Simulation summary

We ran r2SCAN on crystalline Nb3Zr on amorphous Al2O3 with 7 O/nm² between them (remark: a learned potential made the glass) and found that its vacuum work function of the electrode cleaved from the insulator is 3.953 eV and its ideal work of separation with unrelaxed surfaces is 1.956 J m-2. When the hafnium oxide/crystalline Ta$_3$Mo interface, interfacial oxygen 7 nm⁻² is calculated with r2SCAN (remark: a learned potential made the glass), the vacuum work function of the electrode cleaved from the insulator is 5.313 eV and the ideal work of separation with unrelaxed surfaces is 3.308 J m-2. When the alumina/crystalline Ti$_3$AlC$_4$ interface, interfacial oxygen 2 nm⁻² is calculated with r2SCAN (remark: a learned potential made the glass), the vacuum work function of the electrode cleaved from the insulator is 4.373 eV and the ideal work of separation with unrelaxed surfaces is 2.868 J m-2. When NbY on amorphous Al2O3 is calculated with r2SCAN (remark: a learned potential made the glass), the vacuum work function of the electrode cleaved from the insulator is 2.908 eV and the ideal work of separation with unrelaxed surfaces is 3.762 J m-2. We ran r2SCAN on the hafnium oxide/Ni$_3$Pt interface (remark: a learned potential made the glass) and found that its vacuum work function of the electrode cleaved from the insulator is 4.519 eV and its ideal work of separation with unrelaxed surfaces is 1.905 J m-2. We ran r2SCAN on the hafnium oxide/crystalline Ir$_3$Ta interface, interfacial oxygen 2 nm⁻² (remark: a learned potential made the glass) and found that its vacuum work function of the electrode cleaved from the insulator is 5.186 eV and its ideal work of separation with unrelaxed surfaces is 2.935 J m-2. When the hafnium silicate/crystalline Mo$_3$TaC$_4$ interface, interfacial oxygen 4.5 nm⁻² is calculated with r2SCAN (remark: a learned potential made the glass), the vacuum work function of the electrode cleaved from the insulator is 5.301 eV. We ran r2SCAN on the zirconia/crystalline W$_3$Os interface (remark: a learned potential made the glass) and found that its vacuum work function of the electrode cleaved from the insulator is 4.881 eV and its ideal work of separation with unrelaxed surfaces is 3.084 J m-2. When the hafnium oxide/crystalline CdSc interface is calculated with r2SCAN (remark: a learned potential made the glass), the vacuum work function of the electrode cleaved from the insulator is 3.316 eV and the ideal work of separation with unrelaxed surfaces is 3.290 J m-2. When the hafnium oxide/crystalline vanadium nitride interface, interfacial oxygen 7 nm⁻² is calculated with r2SCAN (remark: a learned potential made the glass), the vacuum work function of the electrode cleaved from the insulator is 5.883 eV. We ran r2SCAN on the alumina/crystalline molybdenum interface, interfacial oxygen 2 nm⁻² (remark: a learned potential made the glass) and found that its vacuum work function of the electrode cleaved from the insulator is 4.807 eV and its ideal work of separation with unrelaxed surfaces is 1.778 J m-2. We ran r2SCAN on FeHf on amorphous HfO2 (remark: a learned potential made the glass) and found that its vacuum work function of the electrode cleaved from the insulator is 3.576 eV and its ideal work of separation with unrelaxed surfaces is 3.547 J m-2. When crystalline Hf3TiN4 on amorphous Al2O3 is calculated with r2SCAN (remark: a learned potential made the glass), the vacuum work function of the electrode cleaved from the insulator is 4.493 eV and the ideal work of separation with unrelaxed surfaces is 1.368 J m-2. When the alumina/Re$_3$Ag interface is calculated with r2SCAN (remark: a learned potential made the glass), the vacuum work function of the electrode cleaved from the insulator is 4.029 eV and the ideal work of separation with unrelaxed surfaces is 1.077 J m-2. When largely disordered La on amorphous Al2O3 with 4.5 O/nm² between them is calculated with r2SCAN (remark: a learned potential made the glass), the vacuum work function of the electrode cleaved from the insulator is 2.800 eV. When crystalline TaAlN2 on amorphous HfO2 with 4.5 O/nm² between them is calculated with r2SCAN (remark: a learned potential made the glass), the vacuum work function of the electrode cleaved from the insulator is 5.975 eV.